Computed values

| Crystal | Space group | Method | Result |
|---|---|---|---|
| Fe8Ge | I4/mmm, No. 139 | r2SCAN | electrons per atom (filled shells, Fe 3d) 6.8; band centre from the Fermi level (filled shells, Fe 3d) -2.62 eV; electrons per atom (filled shells, Ge 4s) 1.5; band centre from the Fermi level (filled shells, Ge 4s) -9.93 eV; electrons per atom (filled shells, Ge 4p) 3.4; band centre from the Fermi level (filled shells, Ge 4p) -4.63 eV |
| CuYGe | P63/mmc, No. 194 | r2SCAN | electrons per atom (filled shells, Ge 4p) 3.5; band centre from the Fermi level (filled shells, Ge 4p) -2.78 eV |
| Pd3Mg2Y3 | P63/mcm, No. 193 | r2SCAN | electrons per atom (filled shells, Y 4d) 2.1; band centre from the Fermi level (filled shells, Y 4d) -1.95 eV; electrons per atom (filled shells, Pd 4d) 9.4; band centre from the Fermi level (filled shells, Pd 4d) -3.39 eV |
| CrOCl (chromium(III) oxychloride) | Pmmn, No. 59 | r²SCAN+U+rVV10 | electrons per atom (filled shells, Cr 3d) 4.1; band centre from the valence band top (filled shells, Cr 3d) -2.81 eV; electrons per atom (filled shells, O 2p) 5.0; band centre from the valence band top (filled shells, O 2p) -4.37 eV; electrons per atom (filled shells, Cl 3p) 5.4; band centre from the valence band top (filled shells, Cl 3p) -3.10 eV |
| Pr2InGe2 | P4/mbm | r2SCAN | electrons per atom (filled shells, Pr 5d) 2.2; band centre from the Fermi level (filled shells, Pr 5d) -2.25 eV; electrons per atom (filled shells, In 5s) 1.2; band centre from the Fermi level (filled shells, In 5s) -5.37 eV; electrons per atom (filled shells, In 5p) 1.9; band centre from the Fermi level (filled shells, In 5p) -2.66 eV |
| AlCu2Ba2 | Immm, No. 71 | r2SCAN | electrons per atom (filled shells, Ba 5p) 6.0; band centre from the Fermi level (filled shells, Ba 5p) -14.19 eV; electrons per atom (filled shells, Cu 3d) 9.8; band centre from the Fermi level (filled shells, Cu 3d) -3.01 eV; electrons per atom (filled shells, Al 3p) 3.2; band centre from the Fermi level (filled shells, Al 3p) -1.92 eV |
| Zr4N5 | C2/m, No. 12 | r2SCAN | electrons per atom (filled shells, Zr 4d) 2.1; band centre from the Fermi level (filled shells, Zr 4d) -4.75 eV; electrons per atom (filled shells, N 2p) 4.2; band centre from the Fermi level (filled shells, N 2p) -4.44 eV |
| RhNb2Hf2 | I4/mmm, No. 139 | r2SCAN | electrons per atom (filled shells, Hf 5d) 2.9; band centre from the Fermi level (filled shells, Hf 5d) -2.11 eV; electrons per atom (filled shells, Nb 4d) 4.3; band centre from the Fermi level (filled shells, Nb 4d) -1.57 eV; electrons per atom (filled shells, Rh 4d) 8.3; band centre from the Fermi level (filled shells, Rh 4d) -3.05 eV |
| AuPt2IrBa8 | Cmmm, No. 65 | r2SCAN | electrons per atom (filled shells, Ba 5p) 6.0; band centre from the Fermi level (filled shells, Ba 5p) -14.08 eV; electrons per atom (filled shells, Ir 5d) 8.9; band centre from the Fermi level (filled shells, Ir 5d) -1.71 eV; electrons per atom (filled shells, Pt 5d) 9.5; band centre from the Fermi level (filled shells, Pt 5d) -2.82 eV |
| YPd4Sn3 | Pm | r2SCAN | electrons per atom (filled shells, Y 4d) 2.0; band centre from the Fermi level (filled shells, Y 4d) -2.89 eV; electrons per atom (filled shells, Pd 4d) 9.3; band centre from the Fermi level (filled shells, Pd 4d) -3.45 eV; electrons per atom (filled shells, Sn 5s) 1.4; band centre from the Fermi level (filled shells, Sn 5s) -7.68 eV |
| CsZnGaBr4 | P21/m | r²SCAN+rVV10 | electrons per atom (filled shells, Cs 5p) 6.0; band centre from the valence band top (filled shells, Cs 5p) -7.52 eV; electrons per atom (filled shells, Zn 3d) 10; band centre from the valence band top (filled shells, Zn 3d) -6.25 eV; electrons per atom (filled shells, Ga 4s) 1.9; band centre from the valence band top (filled shells, Ga 4s) -2.95 eV |
| RhMgP | Pnma, No. 62 | r2SCAN | electrons per atom (filled shells, Rh 4d) 8.4; band centre from the Fermi level (filled shells, Rh 4d) -3.54 eV; electrons per atom (filled shells, P 3p) 4.0; band centre from the Fermi level (filled shells, P 3p) -5.11 eV |
| LiMnIn4Se8 | R3m | r²SCAN+rVV10 | electrons per atom (filled shells, Mn 3d) 5.3; band centre from the Fermi level (filled shells, Mn 3d) -3.45 eV; electrons per atom (filled shells, In 5s) 1.0; band centre from the Fermi level (filled shells, In 5s) -6.34 eV; electrons per atom (filled shells, In 5p) 1.6; electrons per atom (filled shells, Se 4p) 4.6 |
| Zn2Cu4MnSc | P4/mmm, No. 123 | r2SCAN | electrons per atom (filled shells, Sc 3d) 2.2; band centre from the Fermi level (filled shells, Sc 3d) -2.24 eV; electrons per atom (filled shells, Mn 3d) 5.7; band centre from the Fermi level (filled shells, Mn 3d) -3.14 eV; electrons per atom (filled shells, Cu 3d) 9.7; band centre from the Fermi level (filled shells, Cu 3d) -3.36 eV |
| Au3GaSi | Cmcm | r2SCAN | electrons per atom (filled shells, Au 5d) 9.6; band centre from the Fermi level (filled shells, Au 5d) -4.58 eV; electrons per atom (filled shells, Ga 4s) 1.4; band centre from the Fermi level (filled shells, Ga 4s) -6.09 eV; electrons per atom (filled shells, Ga 4p) 2.0; band centre from the Fermi level (filled shells, Ga 4p) -3.76 eV |
| Pt5CeSb | P-1, No. 2 | r2SCAN | electrons per atom (filled shells, Sb 5s) 1.6; band centre from the Fermi level (filled shells, Sb 5s) -10.35 eV; electrons per atom (filled shells, Sb 5p) 3.1; band centre from the Fermi level (filled shells, Sb 5p) -4.75 eV |
| CuRhYSi2 | I-4m2, No. 119 | r2SCAN | electrons per atom (filled shells, Y 4d) 2.2; band centre from the Fermi level (filled shells, Y 4d) -2.76 eV; electrons per atom (filled shells, Rh 4d) 8.5; band centre from the Fermi level (filled shells, Rh 4d) -3.07 eV; electrons per atom (filled shells, Cu 3d) 9.7; band centre from the Fermi level (filled shells, Cu 3d) -3.76 eV |
| Ca2LaZn2 | Cmcm | r2SCAN | electrons per atom (filled shells, La 5d) 3.0; band centre from the Fermi level (filled shells, La 5d) -1.39 eV; electrons per atom (filled shells, La 4f) 0.2; band centre from the Fermi level (filled shells, La 4f) -0.80 eV; electrons per atom (filled shells, Zn 3d) 10; band centre from the Fermi level (filled shells, Zn 3d) -7.20 eV |
| SrAl3 | P63/mmc | r2SCAN | electrons per atom (filled shells, Al 3p) 2.3; band centre from the Fermi level (filled shells, Al 3p) -2.59 eV |
| PtBiF7 | P21/c, No. 14 | r2SCAN | electrons per atom (filled shells, Bi 6s) 1.9; band centre from the valence band top (filled shells, Bi 6s) -7.61 eV; electrons per atom (filled shells, Bi 6p) 0.9; band centre from the valence band top (filled shells, Bi 6p) -4.94 eV; electrons per atom (filled shells, Pt 5d) 7.4; band centre from the valence band top (filled shells, Pt 5d) -3.08 eV |
| WGaCoO6 | P42nm, No. 102 | r²SCAN+U | electrons per atom (filled shells, W 5d) 2.9; band centre from the valence band top (filled shells, W 5d) -4.76 eV; electrons per atom (filled shells, O 2p) 4.9; band centre from the valence band top (filled shells, O 2p) -3.16 eV |
| BiRh4La2Sb3 | P-4m2, No. 115 | r2SCAN | electrons per atom (filled shells, Bi 6s) 1.7; band centre from the Fermi level (filled shells, Bi 6s) -11.64 eV; electrons per atom (filled shells, Bi 6p) 3.1; band centre from the Fermi level (filled shells, Bi 6p) -3.84 eV; electrons per atom (filled shells, Sb 5s) 1.5; band centre from the Fermi level (filled shells, Sb 5s) -10.16 eV |
| Ba2AcPaN4 | P2/m | r2SCAN | electrons per atom (filled shells, Ba 5p) 5.9; band centre from the Fermi level (filled shells, Ba 5p) -13.10 eV; electrons per atom (filled shells, Ac 6d) 1.5; band centre from the Fermi level (filled shells, Ac 6d) -2.01 eV; electrons per atom (filled shells, Ac 5f) 0.5; band centre from the Fermi level (filled shells, Ac 5f) -2.22 eV |
| Mg6GaAl | Amm2 | r2SCAN | electrons per atom (filled shells, Ga 4s) 1.7; band centre from the Fermi level (filled shells, Ga 4s) -5.92 eV; electrons per atom (filled shells, Ga 4p) 3.2; band centre from the Fermi level (filled shells, Ga 4p) -2.89 eV; electrons per atom (filled shells, Al 3p) 3.1; band centre from the Fermi level (filled shells, Al 3p) -2.90 eV |
| SnPt2La6 | Immm, No. 71 | r2SCAN | electrons per atom (filled shells, La 5d) 2.1; band centre from the Fermi level (filled shells, La 5d) -1.72 eV; electrons per atom (filled shells, La 4f) 0.1; band centre from the Fermi level (filled shells, La 4f) -1.76 eV; electrons per atom (filled shells, Pt 5d) 8.8; band centre from the Fermi level (filled shells, Pt 5d) -3.69 eV |
| Rb2B10O14(OH)4·H2O | P-1 | r2SCAN | electrons per atom (filled shells, O 2p) 4.9; band centre from the valence band top (filled shells, O 2p) -2.83 eV |
| AuPdGe2 | P21/m, No. 11 | r2SCAN | electrons per atom (filled shells, Pd 4d) 9.3; band centre from the Fermi level (filled shells, Pd 4d) -3.72 eV; electrons per atom (filled shells, Au 5d) 9.6; band centre from the Fermi level (filled shells, Au 5d) -5.11 eV; electrons per atom (filled shells, Ge 4s) 1.6; band centre from the Fermi level (filled shells, Ge 4s) -8.56 eV |
| NiCuSbSe3 | P212121, No. 19 | r2SCAN | electrons per atom (filled shells, Cu 3d) 9.7; band centre from the valence band top (filled shells, Cu 3d) -2.17 eV; electrons per atom (filled shells, Ni 3d) 8.8; band centre from the valence band top (filled shells, Ni 3d) -1.65 eV; electrons per atom (filled shells, Sb 5s) 1.9; band centre from the valence band top (filled shells, Sb 5s) -8.85 eV |
| RhSi4 | P3121, No. 152 | r2SCAN | electrons per atom (filled shells, Rh 4d) 8.3; band centre from the Fermi level (filled shells, Rh 4d) -4.12 eV; electrons per atom (filled shells, Si 3p) 2.6; band centre from the Fermi level (filled shells, Si 3p) -4.44 eV |
| Na3Nd2YTe6 | C2/m | r²SCAN+rVV10 | electrons per atom (filled shells, Nd 5d) 1.9; electrons per atom (filled shells, Y 4d) 1.8; electrons per atom (filled shells, Te 5s) 1.7; band centre from the valence band top (filled shells, Te 5s) -10.14 eV; electrons per atom (filled shells, Te 5p) 4.8; band centre from the valence band top (filled shells, Te 5p) -1.71 eV |
| ZrFeAl3 | Pnma | r2SCAN | electrons per atom (filled shells, Zr 4d) 3.1; band centre from the Fermi level (filled shells, Zr 4d) -1.99 eV; electrons per atom (filled shells, Fe 3d) 7.0; band centre from the Fermi level (filled shells, Fe 3d) -2.16 eV; electrons per atom (filled shells, Al 3p) 2.3; band centre from the Fermi level (filled shells, Al 3p) -3.49 eV |
| SnSiF6 | Fm-3m, No. 225 | r2SCAN | electrons per atom (filled shells, F 2p) 5.6; band centre from the valence band top (filled shells, F 2p) -3.62 eV |